Simulation summary

Task: estimate the rev-vdW-DF2 result for the band of the rock of CH2 bonded to C and Si (mixed with the rock of CH3 bonded to C; one mode per cell) at the reacting site after the step O-H* + Si(nPr)Cl3 → O-Si(nPr)Cl2* + HCl on amorphous SiO2 with 4.1 OH/nm² (cell area 1.5 nm²) (remark: such values missed their lab check in r2SCAN+rVV10; one small patch, and a learned potential made the glass; the product may have lower forms).
Answer: harmonic wavenumber 794 cm-1

Task: estimate the r2SCAN+rVV10 result for the band of the Hf-N stretch of N bonded to two C and Hf (mixed with the rock of CH3 bonded to C; the higher in wavenumber of 2 such; one mode per cell) at the reacting site after the step Ge-H* + Hf(NEtMe)4 → Ge-Hf(NEtMe)3* + HNEtMe on Ge(100)-(2×1), with one H on each dimer atom (1.3 nm² cell) (remark: the product may have lower forms).
Answer: harmonic wavenumber 581 cm-1 and harmonic wavenumber with D in place of H 503 cm-1

Q: What does PBEsol at r2SCAN's lattice give for the (Se(Si) + H(i)) complex in diamond cubic silicon [Fd-3m] (charge +1, C3v symmetry, local vibrational mode: the 2nd highest of 2, a bend or wag of H across its bond to Si, 2-fold degenerate)?
A: The harmonic wavenumber (64-site cell, one k-point) is 734 cm-1.

Task: estimate the HSE06 at r2SCAN's lattice result for the (N(C) + N(C)) complex in 4H-silicon carbide (4H polytype, charge 0, Cs symmetry, local vibrational mode: the 2nd highest of 2, in a phonon gap) (remark: its lab check passed, but had no case like this).
Answer: harmonic wavenumber 678 cm-1

Q: What does r2SCAN+rVV10 give for the band of the rock of NH3 bonded to Al (6 modes per cell) on AlN(0001) slab with its topmost Al atoms present as 75% Al–NH2 and 25% Al–NH3 (cell area 1.0 nm²) (remark: the slab has an unscreened polarization field)?
A: The harmonic wavenumber (intensity-weighted mean) is 894 cm-1 and the harmonic wavenumber with D in place of H is 686 cm-1.

Q: What does ωB97X-D3(BJ) give for gaseous GaHBr2 (name: dibromohydridogallium)?
A: The harmonic wavenumber (mode 1 of 6 in ascending order) is 94 cm-1, the harmonic wavenumber (mode 2 of 6 in ascending order) is 298 cm-1, the harmonic wavenumber (mode 3 of 6 in ascending order) is 350 cm-1, the harmonic wavenumber (mode 4 of 6 in ascending order) is 440 cm-1, the harmonic wavenumber (mode 5 of 6 in ascending order) is 610 cm-1 and the harmonic wavenumber (mode 6 of 6 in ascending order) is 2086 cm-1.

Task: estimate the ωB97X-D3(BJ) result for gaseous Zn(NCO)⁺ (singlet, cation of: (isocyanato)zinc).
Answer: harmonic wavenumber (mode 1 of 6 in ascending order) 128 cm-1, harmonic wavenumber (mode 2 of 6 in ascending order) 546 cm-1, harmonic wavenumber (mode 3 of 6 in ascending order) 622 cm-1, harmonic wavenumber (mode 4 of 6 in ascending order) 682 cm-1, harmonic wavenumber (mode 5 of 6 in ascending order) 1403 cm-1 and harmonic wavenumber (mode 6 of 6 in ascending order) 2319 cm-1

Q: What does HSE06 at r2SCAN's lattice give for Be on Ga's site next to interstitial H in wurtzite GaN [P63mc] (charge 0, C3v symmetry, local vibrational mode: the 3rd highest of 5, in a phonon gap) (remark: its lab check passed, but had no case like this)?
A: The harmonic wavenumber is 517 cm-1.